DFT results

amorphous Ga-Zn oxide (Ga:Zn = 5:1), O atom (of a hydroxyl; neighbours Ga at 1.87 Å (which has 4 O), Ga at 2.19 Å (5 O); H at 0.972 Å; 0.97 Å from the defect) at interstitial H (charge +1; as a hydroxyl; nearest metals Ga at 2.3 Å, Ga at 2.8 Å, Ga at 2.9 Å, Zn at 2.9 Å and Ga at 3.1 Å), 1 eV broadening, energy scale calibrated to ZnO's measured peak | LAK with a full core hole on r²SCAN geometries (remark: not checked against measurements; a learned potential made the glass) | peak cross-section of the O K-edge absorption (1st of 2 peaks): 1.43 Mb | peak cross-section of the O K-edge absorption (2nd of 2 peaks): 0.88 Mb
a-InGaZnO4 model prepared by cooling at 3 K/ps, O atom (neighbours Zn at 1.97 Å (which has 4 O), In at 2.10 Å (6 O), In at 2.27 Å (5 O), In at 2.45 Å (6 O)), no defects, quench #8, broadening = 1 eV, energy calibrated to expt. ZnO peak | r²SCAN with a full core hole (remark: not checked against measurements; a learned potential made the glass) | peak cross-section of the O K-edge absorption (1st of 4 peaks): 0.95 Mb | peak cross-section of the O K-edge absorption (2nd of 4 peaks): 0.85 Mb | peak cross-section of the O K-edge absorption (3rd of 4 peaks): 0.41 Mb | peak cross-section of the O K-edge absorption (4th of 4 peaks): 0.34 Mb
amorphous In-Ga oxide (In:Ga = 2:1), O atom (neighbours Ga at 1.81 Å (which has 4 O), In at 2.05 Å (6 O), In at 2.08 Å (6 O); 3.52 Å from the defect) at an O vacancy (charge +2; the missing O was bonded to 2 In and 1 Ga; nearest metals Ga at 1.9 Å, In at 2.5 Å, In at 2.8 Å, In at 3.2 Å and In at 3.6 Å), 1 eV broadening, energy scale calibrated to ZnO's measured peak | LAK with a full core hole on r²SCAN geometries (remark: not checked against measurements; a learned potential made the glass; includes a lasting rearrangement of the glass) | peak cross-section of the O K-edge absorption (1st of 2 peaks): 0.93 Mb | peak cross-section of the O K-edge absorption (2nd of 2 peaks): 0.84 Mb
amorphous InGaO_x (In/Ga = 1/2), O atom (neighbours Ga at 1.81 Å (which has 4 O), In at 2.10 Å (6 O), In at 2.11 Å (6 O); 3.83 Å from the defect) at an O vacancy (charge +2; the missing O was bonded to 1 In and 2 Ga; nearest metals Ga at 1.8 Å, Ga at 2.2 Å, In at 2.7 Å, Ga at 3.5 Å and Ga at 3.5 Å), broadened by 1 eV, energy scale aligned to the experimental peak of ZnO | r²SCAN with half a core hole (remark: not checked against measurements; a learned potential made the glass; includes a lasting rearrangement of the glass) | peak cross-section of the O K-edge absorption (1st of 2 peaks): 1.16 Mb | peak cross-section of the O K-edge absorption (2nd of 2 peaks): 1.04 Mb
In-Ga-Zn oxide (amorphous, 3:1:1 metal atomic ratio), O atom (neighbours In at 2.07 Å (which has 4 O), Zn at 2.08 Å (4 O), In at 2.16 Å (6 O), In at 2.21 Å (6 O)), no defects, quench #7, broadening = 1 eV, energy calibrated to expt. ZnO peak | r²SCAN with a full core hole (remark: not checked against measurements; a learned potential made the glass) | peak cross-section of the O K-edge absorption (1st of 2 peaks): 1.08 Mb | peak cross-section of the O K-edge absorption (2nd of 2 peaks): 0.67 Mb
amorphous InZnO_x (In/Zn = 1/2), O atom (of a hydroxyl; neighbours Zn at 2.04 Å (which has 4 O), In at 2.17 Å (6 O), In at 2.24 Å (5 O); H at 0.979 Å; 0.98 Å from the defect) at interstitial H (charge +1; as a hydroxyl; nearest metals Zn at 2.5 Å, In at 2.5 Å, In at 2.7 Å, In at 2.7 Å and In at 2.8 Å), broadened by 1 eV, energy scale aligned to the experimental peak of ZnO | r²SCAN with half a core hole (remark: not checked against measurements; a learned potential made the glass) | peak cross-section of the O K-edge absorption (1st of 3 peaks): 0.78 Mb | peak cross-section of the O K-edge absorption (2nd of 3 peaks): 1.39 Mb | peak cross-section of the O K-edge absorption (3rd of 3 peaks): 0.41 Mb